Calculated properties

formula	case	method	remark	result
NbCl5 adsorbed on bare RuAl(110)	coverage 1.00 per nm², intact	vdW-DF2	the same calculation in r2SCAN+rVV10 missed its lab check; at best metastable, as a reacted form is lower in r2SCAN+rVV10	adsorption energy, defined as E(adsorbate/surface) − E(surface) − E(free adsorbate) -2.21 eV
RhCl(CO)2 adsorbed on Rh(111) precovered with 6.0 CH3 per nm²	1.01 nm² cell	optB88-vdW//rev-vdW-DF2	the same calculation in rev-vdW-DF2 missed its lab check on clean surfaces; the search may have missed a lower arrangement of the layer	energy of adsorption (negative = exothermic) -3.13 eV; adsorption energy difference from the bare surface (positive if weaker) 0.40 eV
imidazole adsorbed on amorphous Si2N2O with 1.7 NH2, 3.4 OH and 3.4 NH per nm²	coverage 0.85 × 10¹⁴ cm⁻², molecular state	RPBE-D3//r2SCAN+rVV10	not checked against measurements; one small patch, and a learned potential made the glass; the surface is metastable, as it has a lower form	adsorption energy, defined as E(adsorbate/surface) − E(surface) − E(free adsorbate) -0.72 eV
ZrCl₄ on clean hexagonal La₂O₃(0001)	coverage 0.83 × 10¹⁴ cm⁻², molecular state	HSE06-D3//r2SCAN+rVV10	not checked against measurements	adsorption energy, defined as E(adsorbate/surface) − E(surface) − E(free adsorbate) -3.39 eV
Hf(NEtMe)4 adsorbed on bare W(110)	coverage 0.67 × 10¹⁴ cm⁻², molecular state	rev-vdW-DF2	the same calculation in r2SCAN+rVV10 missed its lab check	adsorption energy, defined as E(adsorbate/surface) − E(surface) − E(free adsorbate) -3.39 eV
Ru(C6H6)(tmm) adsorbed on Ru(0001) precovered with 12.6 O per nm²	1.59 nm² cell, tmm: trimethylenemethane	r2SCAN+rVV10//rev-vdW-DF2	the same calculation in rev-vdW-DF2 missed its lab check on clean surfaces; includes a transfer of charge that depends on the cell, and is probably overstated	energy of adsorption (negative = exothermic) -1.24 eV
HCl on Ir(111) with 5.8 preadsorbed CO per nm²	surface cell area 1.03 nm²	r2SCAN+rVV10//rev-vdW-DF2	the same calculation in rev-vdW-DF2 missed its lab check on clean surfaces	energy of adsorption (negative = exothermic) -0.35 eV
acetone adsorbed on hydroxylated monoclinic ZrO2(-111), with 4.5 bridging OH per nm²	coverage 0.75 × 10¹⁴ cm⁻², molecular state	rev-vdW-DF2//r2SCAN+rVV10	not checked against measurements; a bond of the surface opens	adsorption energy, defined as E(adsorbate/surface) − E(surface) − E(free adsorbate) -1.15 eV
Sn(NMe2)4 adsorbed on 4H-SiC(0001), with one OH on each top Si atom	coverage 1.02 per nm², intact	RPBE-D3//r2SCAN+rVV10	not checked against measurements; an idealized termination	adsorption energy, defined as E(adsorbate/surface) − E(surface) − E(free adsorbate) -0.76 eV
NH2 adsorbed on fluorinated β-Ga2O3(010), with 2.9 terminal F and 8.7 bridging F per nm²	coverage 0.73 per nm², intact	r2SCAN+rVV10	not checked against measurements; the surface is metastable, as it has a lower form	adsorption energy, defined as E(adsorbate/surface) − E(surface) − E(free adsorbate) -1.82 eV
Si₂H₆ on Br/Mo(110) at an Br precoverage of 3.6 atoms/nm²	surface cell area 1.12 nm²	r2SCAN+rVV10//rev-vdW-DF2	the same calculation in rev-vdW-DF2 missed its lab check on clean surfaces; it may split as it lands	energy of adsorption (negative = exothermic) -2.19 eV
SOCl₂ on OH/H-terminated Si(100)-(2×1), one of each per dimer, with the OH groups all on one side of the dimer row	coverage 0.85 × 10¹⁴ cm⁻², molecular state	ωB97M-V//r2SCAN+rVV10	not checked against measurements; at best metastable, as a reacted form is lower in r2SCAN+rVV10	adsorption energy, defined as E(adsorbate/surface) − E(surface) − E(free adsorbate) -0.58 eV
pyridine adsorbed on hydroxylated α-Al2O3(0001), with 15.3 bridging OH per nm²	coverage 0.73 × 10¹⁴ cm⁻², molecular state	rev-vdW-DF2//r2SCAN+rVV10	not checked against measurements	adsorption energy, defined as E(adsorbate/surface) − E(surface) − E(free adsorbate) -0.57 eV
Si₂H₆ on defective single-layer MoS₂ (unsupported), with 1 in 16 S sites of the top S layer vacant	coverage 0.72 × 10¹⁴ cm⁻², molecular state	rev-vdW-DF2//r2SCAN+rVV10	not checked against measurements; at best metastable, as a reacted form is lower in r2SCAN+rVV10	adsorption energy, defined as E(adsorbate/surface) − E(surface) − E(free adsorbate) -0.35 eV
O3 adsorbed on β-Si3N4(0001) with 6.0 NH2 and 6.0 NH per nm²	coverage 0.67 per nm², intact	r2SCAN+rVV10	not checked against measurements; the gap nearly closes, so it's sensitive to the cell and method; at best metastable, as a reacted form is lower in r2SCAN+rVV10	adsorption energy, defined as E(adsorbate/surface) − E(surface) − E(free adsorbate) -0.62 eV
AlCl₃ adsorbed on the hydroxylated bixbyite In₂O₃ (111) surface (3.4 bridging OH nm⁻²)	coverage 0.56 × 10¹⁴ cm⁻², molecular state	ωB97M-V//r2SCAN+rVV10	not checked against measurements; counts from the monomer, though the vapour can be largely dimers; at best metastable, as a reacted form is lower in r2SCAN+rVV10	adsorption energy, defined as E(adsorbate/surface) − E(surface) − E(free adsorbate) -3.32 eV
Si(OEt)4 adsorbed on chlorinated monoclinic HfO2(-111), with 2.3 terminal Cl and 6.9 bridging Cl per nm²	coverage 0.76 × 10¹⁴ cm⁻², molecular state	ωB97M-V//r2SCAN+rVV10	not checked against measurements	adsorption energy, defined as E(adsorbate/surface) − E(surface) − E(free adsorbate) -0.83 eV
XeF₂/Cl/Si₀.₅Ge₀.₅(100)-(2×1) with 1 ML Cl, i.e. one Cl per surface dimer atom	coverage 0.82 × 10¹⁴ cm⁻², molecular state	r2SCAN+rVV10	not checked against measurements; one random arrangement of the alloy; at best metastable, as a reacted form is lower in r2SCAN+rVV10	adsorption energy, defined as E(adsorbate/surface) − E(surface) − E(free adsorbate) -0.43 eV
NH3 adsorbed on α-quartz SiO2(0001) with 9.7 F per nm²	coverage 0.70 per nm², intact	r2SCAN+rVV10	not checked against measurements	adsorption energy, defined as E(adsorbate/surface) − E(surface) − E(free adsorbate) -0.67 eV
cyclo[C(CH2)CHCHCHCH] adsorbed on Al/Sc-terminated Al3Sc(111) precovered with 12.1 N per nm²	1.16 nm² cell	rev-vdW-DF2	this method missed its lab check on clean surfaces; the surface itself rearranges; the layer rearranges into a lower form than its reference; the layer has a lower arrangement that the search missed; may include a further rebuilding of the surface	energy of adsorption (negative = exothermic) -3.39 eV; adsorption energy difference from the bare surface (positive if weaker) -0.90 eV
TMA adsorbed on H-terminated Ge(111) with one H per outermost Ge atom	coverage 0.80 × 10¹⁴ cm⁻², molecular state	ωB97M-V//r2SCAN+rVV10	not checked against measurements; counts from the monomer, though the vapour can be largely dimers	adsorption energy, defined as E(adsorbate/surface) − E(surface) − E(free adsorbate) -0.46 eV
AlCpCl2 adsorbed on Al/Co-terminated CoAl(110)	-	rev-vdW-DF2	this method missed its lab check	energy of adsorption (negative = exothermic) -3.20 eV; formation energy ΔE_f with respect to solid aluminum and gaseous CH₄, HCl and H₂ 0.45 eV
ZrCl4 adsorbed on a free monolayer of h-BN	coverage 0.74 per nm², intact	HSE06-D3//r2SCAN+rVV10	not checked against measurements	adsorption energy, defined as E(adsorbate/surface) − E(surface) − E(free adsorbate) -0.53 eV
MoOCl₃ adsorbed on the (110) facet of Mo₅Si₃ with Si as the terminating layer	-	RPBE//rev-vdW-DF2	the same calculation in rev-vdW-DF2 missed its lab check; a bond is so stretched that an adsorbate may be little more than its pieces	energy of adsorption (negative = exothermic) -1.63 eV; formation energy ΔE_f with respect to solid molybdenum and gaseous HCl, H₂O and H₂ -2.27 eV